Relaxed structures from a DFT study of interstitial O at the Ga core of the 30° Shockley partial in GaSb (F-43m)

They can include metastable forms and reference structures, such as a clean host or a free molecule. Learned potentials proposed many of the starting structures, and made any amorphous part.

The defect in the dipole's cell (Ga288OSb288), relaxed in r2SCAN:
577
Lattice="23.1983 -21.2788 1.0439 21.9976 21.2788 -0.9209 0 0 17.3492" pbc="T T T"
Sb 13.515 10.185 -0.385
Ga 31.074 11.062 -0.307
Sb 18.604 6.638 -0.195
Sb 26.129 6.622 -0.161
Ga 21.114 7.513 -0.16
Ga 28.624 7.503 -0.219
Sb 21.085 10.168 -0.174
Sb 28.59 10.154 -0.224
Ga 23.591 11.048 -0.169
Ga 16.042 11.056 -0.247
Sb 16.068 13.72 -0.216
Ga 26.091 14.589 -0.162
Sb 23.706 3.084 -0.076
Ga 18.67 3.985 -0.124
Ga 26.199 3.969 -0.104
Sb 23.592 13.704 -0.131
Ga 18.591 14.599 -0.141
Sb 26.12 17.244 -0.083
Sb 18.655 17.258 -0.049
Ga 21.178 18.156 -0.024
Ga 23.826 0.432 0.058
Ga 16.457 0.451 0.061
Sb 14.016 -0.481 0.152
Ga 14.034 -3.144 0.306
Ga 29.055 -3.097 0.262
Sb 31.692 -7.501 0.434
Sb 34.232 -3.882 0.427
Ga 11.608 -6.828 0.503
Ga 34.213 -6.566 0.534
Sb 11.626 -4.215 0.511
Sb 9.077 -7.585 0.645
Ga 6.607 -3.128 0.775
Ga 36.79 -3.065 0.905
Sb 6.651 -0.451 0.935
Ga 4.215 0.482 1.047
Sb 44.589 -0.456 1.189
Sb 37.035 -0.425 1.306
Ga 42.11 0.446 1.259
Sb 4.567 3.123 1.306
Ga 7.122 3.991 1.375
Sb 7.179 6.652 1.479
Ga 37.342 4.068 1.598
Sb 37.362 6.704 1.65
Ga 9.715 7.503 1.693
Sb 12.359 3.047 1.832
Sb 34.848 3.267 1.782
Ga 32.364 7.554 1.809
Sb 32.342 10.196 1.833
Ga 12.253 11.104 1.757
Sb 14.81 6.638 1.864
Sb 29.888 6.63 1.939
Sb 17.31 10.177 1.935
Sb 10.367 -0.674 2.007
Sb 32.448 -0.464 2.029
Ga 14.865 3.979 1.95
Ga 29.948 3.973 1.998
Sb 22.373 6.625 2.017
Ga 17.328 7.519 1.957
Ga 24.874 7.504 2.007
Sb 24.841 10.158 1.995
Ga 27.34 11.036 1.953
Ga 19.826 11.055 1.991
Sb 19.839 13.713 2.03
Sb 27.33 13.688 1.986
Ga 22.35 14.597 2.048
Sb 19.94 3.092 2.068
Sb 27.463 3.084 2.067
Ga 22.442 3.972 2.08
Sb 22.401 17.254 2.136
Ga 24.908 18.152 2.113
Sb 25.132 -0.454 2.219
Ga 20.092 0.443 2.244
Ga 27.628 0.43 2.183
Ga 34.778 0.671 2.172
Ga 22.764 -17.265 2.35
Sb 17.606 -0.449 2.29
Ga 12.734 0.439 2.264
Sb 20.26 -18.165 2.382
Sb 22.831 -14.61 2.43
Ga 25.342 -13.725 2.441
Ga 22.828 -6.639 2.441
Sb 22.767 -3.986 2.371
Ga 17.751 -3.102 2.396
Ga 25.269 -3.105 2.376
Ga 17.854 -13.701 2.491
Sb 17.854 -11.053 2.52
Sb 25.366 -11.067 2.473
Ga 20.351 -10.173 2.473
Ga 27.881 -10.188 2.52
Sb 20.327 -7.521 2.456
Sb 27.872 -7.529 2.493
Ga 15.311 -6.662 2.537
Sb 15.27 -4.008 2.483
Sb 30.346 -3.985 2.474
Ga 32.856 -3.055 2.512
Ga 30.387 -6.642 2.575
Ga 10.336 -3.263 2.616
Sb 32.94 -11.095 2.686
Ga 12.848 -10.224 2.663
Sb 12.833 -7.581 2.695
Sb 35.471 -7.494 2.747
Ga 7.824 -6.713 2.828
Sb 7.84 -4.07 2.888
Ga 38.005 -6.651 2.986
Ga 8.112 0.454 2.994
Sb 38.057 -3.989 3.075
Ga 40.602 -3.114 3.169
Sb 3.054 -0.458 3.22
Ga 0.582 0.457 3.285
Sb 40.832 -0.453 3.402
Ga 38.344 0.417 3.516
Sb 8.432 3.07 3.53
Sb 38.522 3.1 3.734
Ga 36.114 7.548 3.847
O 34.781 0.293 3.925
Ga 10.998 3.887 3.924
Sb 10.994 6.577 3.894
Ga 33.626 4.115 3.982
Sb 33.601 6.737 3.98
Ga 13.514 7.504 4.006
Sb 13.515 10.183 3.952
Ga 31.091 11.055 4.022
Sb 18.597 6.631 4.142
Ga 28.634 7.512 4.113
Sb 28.597 10.164 4.11
Ga 16.039 11.063 4.091
Sb 16.058 13.729 4.124
Sb 16.149 3.092 4.162
Sb 31.205 3.079 4.156
Ga 18.664 3.975 4.216
Ga 26.205 3.969 4.23
Sb 26.139 6.623 4.171
Ga 21.109 7.51 4.177
Sb 21.086 10.166 4.16
Ga 23.593 11.049 4.167
Sb 23.603 13.707 4.203
Ga 18.581 14.602 4.199
Ga 26.107 14.595 4.172
Sb 26.157 17.254 4.249
Ga 31.363 0.407 4.289
Sb 23.713 3.086 4.257
Sb 18.637 17.261 4.293
Ga 21.157 18.155 4.317
Sb 21.387 -0.451 4.397
Sb 28.861 -0.446 4.393
Ga 16.29 0.447 4.428
Ga 23.872 0.435 4.374
Sb 24 -18.159 4.51
Ga 26.521 -17.259 4.526
Ga 21.505 -3.103 4.529
Sb 13.79 -0.476 4.545
Ga 19.015 -17.273 4.571
Sb 19.079 -14.613 4.644
Sb 26.595 -14.602 4.614
Ga 21.58 -13.724 4.607
Sb 21.597 -11.065 4.639
Ga 24.103 -10.182 4.638
Sb 24.087 -7.525 4.619
Ga 19.072 -6.645 4.627
Ga 26.598 -6.648 4.646
Sb 19.014 -3.992 4.562
Sb 26.544 -3.991 4.567
Ga 14.008 -3.125 4.646
Ga 29.051 -3.095 4.607
Ga 29.119 -13.722 4.681
Sb 29.156 -11.058 4.703
Ga 16.602 -10.184 4.701
Sb 16.579 -7.535 4.691
Sb 14.117 -11.094 4.796
Ga 31.682 -10.173 4.827
Sb 31.696 -7.496 4.771
Ga 11.546 -6.653 4.848
Sb 34.232 -3.849 4.772
Ga 34.214 -6.54 4.872
Sb 11.522 -3.983 4.862
Sb 9.071 -7.576 4.979
Ga 6.668 -3.142 5.104
Sb 6.918 -0.476 5.21
Ga 36.807 -3.075 5.254
Ga 4.419 0.455 5.336
Sb 44.506 -0.455 5.545
Ga 42.025 0.45 5.622
Sb 4.596 3.112 5.631
Ga 34.918 0.672 5.671
Ga 7.137 3.983 5.693
Sb 37.247 -0.478 5.767
Sb 7.191 6.648 5.804
Ga 37.356 4.071 5.937
Sb 37.369 6.706 6
Ga 9.722 7.503 6.023
Sb 34.87 3.26 6.129
Ga 12.253 11.105 6.09
Sb 12.32 3.028 6.188
Sb 14.797 6.621 6.205
Ga 32.357 7.565 6.174
Sb 32.339 10.203 6.181
Ga 14.845 3.955 6.294
Ga 29.941 3.977 6.311
Sb 22.375 6.625 6.35
Sb 29.882 6.633 6.276
Ga 17.319 7.508 6.294
Ga 24.877 7.502 6.338
Sb 17.307 10.169 6.268
Sb 24.84 10.155 6.33
Ga 19.825 11.049 6.325
Ga 27.339 11.031 6.29
Sb 27.325 13.681 6.329
Sb 19.946 3.092 6.402
Sb 27.456 3.085 6.406
Ga 22.447 3.972 6.413
Sb 19.843 13.707 6.359
Ga 22.354 14.596 6.378
Ga 24.918 18.159 6.435
Sb 32.648 -0.408 6.521
Ga 20.119 0.443 6.538
Ga 27.582 0.431 6.536
Sb 22.411 17.254 6.459
Sb 17.64 -0.454 6.559
Sb 25.099 -0.457 6.571
Sb 20.245 -18.164 6.724
Ga 22.754 -17.264 6.69
Sb 22.763 -3.987 6.713
Ga 17.753 -3.107 6.719
Ga 25.265 -3.108 6.715
Sb 22.825 -14.608 6.769
Ga 17.86 -13.699 6.83
Ga 25.335 -13.717 6.781
Sb 25.365 -11.06 6.81
Ga 20.352 -10.172 6.814
Sb 20.324 -7.52 6.8
Sb 27.878 -7.522 6.831
Ga 22.825 -6.641 6.782
Sb 15.273 -4.012 6.802
Sb 30.361 -3.97 6.812
Ga 12.566 0.423 6.763
Sb 17.855 -11.051 6.862
Ga 27.882 -10.181 6.86
Ga 15.318 -6.665 6.861
Ga 30.396 -6.632 6.912
Ga 32.874 -3.038 6.881
Sb 32.942 -11.096 7.022
Ga 12.848 -10.227 6.962
Sb 12.836 -7.586 6.958
Sb 35.469 -7.494 7.081
Ga 10.306 -3.259 7.14
Ga 7.818 -6.725 7.171
Ga 38.003 -6.653 7.339
Sb 7.817 -4.085 7.26
Sb 38.046 -3.992 7.439
Ga 40.592 -3.118 7.522
Sb 3.106 -0.449 7.476
Ga 7.941 0.481 7.497
Ga 0.629 0.458 7.558
Sb 10.29 -0.667 7.751
Sb 40.828 -0.46 7.818
Sb 8.394 3.093 7.886
Ga 38.362 0.472 7.981
Sb 38.527 3.138 8.095
Sb 10.984 6.584 8.236
Ga 36.105 7.569 8.187
Ga 10.977 3.898 8.273
Ga 33.62 4.048 8.33
Sb 33.611 6.693 8.321
Ga 13.508 7.505 8.343
Sb 13.515 10.183 8.286
Sb 28.591 10.154 8.448
Ga 16.043 11.051 8.427
Ga 31.074 11.062 8.358
Sb 16.168 3.089 8.496
Sb 31.166 3.118 8.499
Ga 18.67 3.985 8.548
Sb 18.604 6.637 8.476
Sb 26.129 6.622 8.51
Ga 21.114 7.513 8.511
Ga 28.624 7.502 8.452
Sb 21.086 10.167 8.497
Ga 23.592 11.047 8.503
Sb 16.073 13.714 8.458
Sb 23.593 13.703 8.54
Ga 18.596 14.592 8.533
Ga 26.092 14.589 8.509
Ga 31.323 0.469 8.616
Sb 23.706 3.084 8.596
Ga 26.2 3.969 8.569
Sb 18.663 17.25 8.621
Sb 26.121 17.244 8.588
Ga 21.186 18.152 8.649
Sb 28.854 -0.452 8.714
Sb 21.338 -0.45 8.745
Ga 23.829 0.432 8.721
Ga 16.457 0.451 8.732
Sb 24.01 -18.159 8.837
Ga 26.531 -17.262 8.85
Sb 14.015 -0.481 8.824
Ga 19.027 -17.263 8.919
Sb 26.6 -14.605 8.941
Ga 21.583 -13.72 8.949
Sb 19 -3.987 8.902
Sb 26.544 -3.989 8.904
Ga 21.493 -3.101 8.868
Ga 29.054 -3.101 8.944
Sb 19.083 -14.606 8.987
Ga 29.126 -13.734 9.011
Sb 21.601 -11.064 8.978
Sb 29.156 -11.067 9.038
Ga 16.591 -10.182 9.04
Ga 24.107 -10.18 8.977
Sb 16.564 -7.531 9.032
Sb 24.091 -7.525 8.957
Ga 19.059 -6.641 8.967
Ga 26.6 -6.645 8.984
Ga 14.034 -3.144 8.979
Sb 14.093 -11.061 9.135
Sb 31.689 -7.503 9.111
Sb 34.228 -3.885 9.122
Ga 31.679 -10.18 9.163
Ga 11.607 -6.828 9.175
Ga 34.21 -6.569 9.215
Sb 11.626 -4.215 9.184
Sb 9.077 -7.584 9.314
Ga 6.608 -3.129 9.446
Ga 36.777 -3.036 9.602
Sb 6.652 -0.451 9.605
Ga 4.218 0.483 9.716
Sb 44.626 -0.462 9.865
Ga 42.16 0.446 9.939
Sb 4.568 3.124 9.978
Ga 7.123 3.991 10.049
Sb 36.939 -0.388 10.076
Sb 7.18 6.652 10.153
Ga 37.321 4.057 10.298
Sb 37.354 6.696 10.334
Ga 9.716 7.502 10.367
Ga 12.256 11.096 10.43
Sb 12.359 3.046 10.506
Sb 34.833 3.23 10.506
Sb 14.81 6.637 10.537
Ga 32.349 7.582 10.486
Sb 32.335 10.217 10.508
Ga 14.865 3.978 10.623
Sb 29.879 6.64 10.617
Ga 17.33 7.515 10.631
Sb 17.313 10.172 10.608
Ga 27.339 11.038 10.624
Sb 10.367 -0.674 10.678
Sb 19.938 3.093 10.741
Sb 27.454 3.09 10.746
Ga 29.938 3.986 10.686
Sb 22.371 6.626 10.689
Ga 24.872 7.506 10.679
Sb 24.84 10.159 10.668
Ga 19.829 11.05 10.665
Sb 19.844 13.707 10.703
Sb 27.33 13.689 10.659
Ga 22.354 14.593 10.722
Sb 32.51 -0.436 10.821
Ga 22.44 3.973 10.751
Sb 22.408 17.25 10.81
Ga 24.913 18.15 10.787
Sb 25.104 -0.456 10.894
Ga 12.734 0.439 10.937
Ga 20.088 0.444 10.911
Ga 27.587 0.436 10.862
Ga 22.773 -17.263 11.024
Sb 22.763 -3.988 11.046
Sb 17.603 -0.448 10.961
Sb 20.273 -18.165 11.059
Sb 22.836 -14.608 11.105
Ga 25.346 -13.723 11.116
Sb 25.368 -11.065 11.148
Ga 20.349 -10.175 11.148
Sb 20.325 -7.523 11.132
Ga 22.825 -6.641 11.116
Ga 17.75 -3.101 11.07
Ga 25.264 -3.107 11.051
Ga 17.848 -13.706 11.17
Sb 17.851 -11.057 11.196
Ga 27.883 -10.185 11.195
Sb 27.874 -7.527 11.169
Ga 15.311 -6.659 11.211
Sb 15.27 -4.006 11.157
Sb 30.346 -3.979 11.155
Ga 32.856 -3.054 11.212
Ga 12.846 -10.217 11.338
Ga 30.39 -6.639 11.252
Ga 10.335 -3.263 11.29
Ga 34.806 0.713 11.33
Sb 32.941 -11.097 11.361
Sb 12.832 -7.576 11.369
Sb 35.478 -7.504 11.418
Ga 7.823 -6.712 11.499
Sb 7.84 -4.069 11.56
Ga 38.011 -6.656 11.656
Sb 38.069 -3.994 11.741
Ga 8.11 0.453 11.668
Ga 40.618 -3.127 11.841
Sb 3.072 -0.461 11.895
Ga 0.608 0.457 11.961
Sb 40.895 -0.471 12.071
Ga 38.424 0.391 12.169
Sb 8.432 3.069 12.204
Sb 38.543 3.084 12.406
Ga 36.108 7.561 12.521
Ga 10.998 3.885 12.598
Sb 10.994 6.575 12.569
Sb 13.518 10.178 12.626
Ga 33.622 4.174 12.664
Sb 33.585 6.782 12.656
Ga 13.515 7.5 12.68
Ga 31.085 11.068 12.698
Sb 16.149 3.092 12.837
Sb 31.204 3.093 12.834
Sb 18.598 6.63 12.818
Sb 26.133 6.629 12.846
Ga 28.625 7.524 12.787
Sb 21.086 10.165 12.837
Sb 28.593 10.173 12.785
Ga 23.594 11.048 12.843
Ga 16.041 11.056 12.764
Sb 16.064 13.72 12.793
Ga 26.108 14.594 12.848
Sb 23.704 3.089 12.931
Ga 18.664 3.975 12.891
Ga 26.194 3.976 12.905
Ga 21.11 7.509 12.852
Sb 23.604 13.706 12.879
Ga 18.588 14.593 12.874
Sb 26.158 17.253 12.926
Ga 23.847 0.438 13.045
Ga 31.271 0.41 12.991
Sb 18.647 17.25 12.966
Ga 21.165 18.151 12.991
Sb 21.37 -0.451 13.07
Sb 28.797 -0.453 13.069
Ga 16.291 0.448 13.102
Sb 24.008 -18.158 13.185
Ga 19.026 -17.271 13.243
Ga 26.526 -17.258 13.201
Sb 19.012 -3.992 13.237
Sb 26.537 -3.995 13.243
Ga 21.502 -3.103 13.204
Sb 13.79 -0.474 13.219
Sb 19.084 -14.613 13.318
Sb 26.598 -14.602 13.289
Ga 21.583 -13.723 13.282
Sb 21.597 -11.065 13.314
Ga 24.104 -10.182 13.312
Sb 24.085 -7.527 13.294
Ga 19.071 -6.644 13.302
Ga 26.595 -6.65 13.322
Ga 14.008 -3.123 13.321
Ga 29.042 -3.098 13.285
Ga 29.121 -13.722 13.355
Sb 29.156 -11.058 13.378
Ga 16.602 -10.18 13.376
Sb 16.579 -7.532 13.365
Sb 31.696 -7.5 13.446
Sb 34.246 -3.879 13.445
Sb 14.117 -11.085 13.47
Ga 31.682 -10.177 13.502
Ga 11.544 -6.648 13.523
Ga 34.218 -6.565 13.545
Sb 11.521 -3.979 13.537
Sb 9.067 -7.566 13.654
Ga 6.669 -3.144 13.78
Ga 34.896 0.706 13.849
Ga 36.82 -3.082 13.913
Sb 6.921 -0.477 13.888
Ga 4.423 0.453 14.017
Sb 44.534 -0.46 14.218
Sb 37.186 -0.462 14.347
Ga 42.065 0.45 14.288
Sb 4.597 3.112 14.308
Ga 7.138 3.983 14.369
Sb 7.191 6.647 14.479
Ga 37.348 4.063 14.588
Sb 34.876 3.206 14.749
Sb 37.364 6.7 14.665
Ga 9.723 7.501 14.698
Ga 12.256 11.098 14.765
Sb 12.32 3.027 14.864
Sb 14.797 6.621 14.882
Sb 29.873 6.645 14.948
Ga 32.343 7.589 14.85
Sb 17.307 10.169 14.945
Sb 32.333 10.221 14.859
Ga 14.846 3.954 14.97
Ga 29.93 3.991 14.975
Sb 22.374 6.626 15.027
Ga 17.32 7.508 14.97
Ga 24.875 7.504 15.017
Sb 24.839 10.156 15.008
Ga 19.825 11.048 15.002
Ga 27.337 11.033 14.968
Sb 19.844 13.706 15.039
Sb 27.324 13.683 15.007
Sb 32.737 -0.375 15.086
Sb 19.944 3.093 15.079
Sb 27.447 3.092 15.078
Ga 22.444 3.973 15.091
Ga 22.354 14.595 15.055
Sb 22.411 17.253 15.139
Ga 24.918 18.158 15.113
Sb 17.638 -0.453 15.236
Sb 25.063 -0.46 15.242
Ga 20.116 0.444 15.218
Ga 27.529 0.437 15.205
Sb 20.257 -18.164 15.394
Ga 22.763 -17.262 15.364
Sb 22.83 -14.606 15.443
Sb 22.758 -3.99 15.388
Ga 17.753 -3.106 15.395
Ga 25.258 -3.109 15.389
Ga 12.567 0.423 15.439
Ga 17.856 -13.703 15.5
Ga 25.339 -13.714 15.455
Sb 17.853 -11.054 15.535
Sb 25.369 -11.057 15.485
Ga 20.35 -10.174 15.488
Ga 27.886 -10.176 15.534
Sb 20.322 -7.522 15.475
Sb 27.885 -7.515 15.505
Ga 15.317 -6.663 15.536
Ga 22.822 -6.643 15.457
Sb 15.273 -4.01 15.477
Sb 30.372 -3.955 15.483
Ga 32.888 -3.011 15.526
Ga 12.846 -10.221 15.637
Sb 12.836 -7.581 15.633
Ga 30.404 -6.621 15.585
Sb 32.943 -11.098 15.696
Sb 35.473 -7.503 15.755
Ga 10.306 -3.259 15.817
Ga 7.817 -6.724 15.851
Sb 7.817 -4.085 15.938
Ga 38.007 -6.661 16.001
Sb 38.058 -4.001 16.095
Ga 40.599 -3.122 16.187
Sb 3.105 -0.45 16.158
Ga 0.627 0.457 16.243
Ga 7.941 0.481 16.176
Sb 10.291 -0.667 16.43
Sb 40.822 -0.46 16.445
Ga 38.356 0.473 16.556
Sb 8.394 3.093 16.562
Sb 38.528 3.135 16.742
Ga 10.977 3.899 16.949
Sb 10.984 6.584 16.911
Ga 36.105 7.568 16.851
Ga 33.626 4.036 16.952
Sb 33.613 6.685 16.969
Ga 13.508 7.506 17.02
Sb 31.168 3.118 17.147
Ga 31.314 0.469 17.179
Sb 16.168 3.089 17.173
Sb 28.843 -0.451 17.339
Sb 21.336 -0.45 17.426
Sb 24.01 -18.16 17.514
Ga 26.531 -17.262 17.527
Ga 21.492 -3.101 17.544
Ga 19.028 -17.264 17.584
Sb 26.6 -14.605 17.616
Ga 21.583 -13.721 17.621
Sb 24.091 -7.525 17.63
Ga 19.058 -6.641 17.641
Sb 18.999 -3.987 17.577
Sb 26.545 -3.989 17.576
Sb 19.083 -14.607 17.656
Ga 29.126 -13.733 17.685
Sb 21.602 -11.064 17.651
Sb 29.157 -11.066 17.713
Ga 16.591 -10.183 17.713
Ga 24.107 -10.18 17.651
Sb 16.564 -7.532 17.706
Ga 26.601 -6.644 17.656
Sb 14.093 -11.063 17.806
Ga 31.68 -10.179 17.836
